Calculated properties

Task: estimate the optB88-vdW//rev-vdW-DF2 result for SiHCl₃* → SiHCl₂* + Cl* on I-precovered, Si-terminated tetragonal MoSi₂(112) (5.6 I/nm²) (lateral cell area: 1.24 nm²) (remark: the same calculation in rev-vdW-DF2 missed its lab check on clean surfaces' barriers; the surface itself rearranges; the barrier may be too high, as the path starts above the reactants' lowest state; the layer rearranges into a higher form than its reference, and a lower one may exist; the search may have missed a lower arrangement of the layer).
Answer: forward activation barrier from the adsorbed reactant 1.72 eV

Q: What does RPBE on rescaled rev-vdW-DF2 geometries give for Pd in place of one Al atom 2.1 Å below the Al/Co-terminated CoAl(110) surface (remark: the same calculation in rev-vdW-DF2 missed its lab check on pure metals; magnetic, but relaxed without spin)?
A: The Pd-for-Al substitution energy vs. solid palladium and aluminum is 1.93 eV and the E_seg (vs. equivalent site 4.1 Å deep, negative when this site is preferred) is -0.10 eV.

Q: What does optB88-vdW on rev-vdW-DF2 geometries give for an ordered monolayer of the alcohol C10H5F17O (R-OH → RO* + ½ H2, R = 1H,1H,2H,2H-perfluorodecyl) on (111) face of bare nickel (packing density 3.21 molecules/nm², 1 per supercell) (remark: not checked against measurements)?
A: The reaction energy per molecule relative to the uncoated surface and gas-phase molecules (negative = favorable) is -1.80 eV.

Q: What does RPBE//rev-vdW-DF2 give for the reaction Al(C2H5)Cl2* → Al(C2H5)Cl* + Cl* on Al-terminated D023-ZrAl3(110)?
A: The forward activation barrier from the adsorbed reactant is 0.09 eV and the transition-state energy relative to the gas-phase reactant is -0.96 eV.

Q: What does r2SCAN meta-GGA give for the B-N interstitial pair in molybdenum (Mo) (Im-3m, #229) (supercell size: 108 sites) (remark: not checked against measurements; the interaction reaches far, so further shells and periodic images may matter)?
A: The E_b of the most stable configuration found (E_b > 0 for attraction) is 0.429 eV.

Q: What does binary-encounter-Bethe (BEB) theory on G0W0 levels//ωB97X-D3(BJ) give for gaseous SnH2(NMe3) (name: dihydrido(trimethylamine)tin) (remark: this method missed its lab check)?
A: The σ_max (total electron-impact ionization) is 17.2 Å².

Q: What does optB88-vdW//rev-vdW-DF2 give for AlH2(Me-amd) adsorbed on Cu(111) (Me-amd: N,N'-dimethylacetamidinate) (remark: the same calculation in rev-vdW-DF2 missed its lab check; some starts fell apart, so it may be short-lived)?
A: The E_ads (negative if bound) is -1.18 eV and the formation energy referenced to solid Al and gas-phase CH₄, NH₃ and H₂ is 2.65 eV.

Q: What does r2SCAN meta-GGA give for a substitutional zirconium impurity at the aluminum site paired with a substitutional magnesium impurity at the aluminum site in 2H-aluminum nitride (charge 0, atom: Mg with 4 N at 1.99 to 2.07 Å, part of the defect)?
A: The net Bader charge on Mg in the ground state is 1.61 e.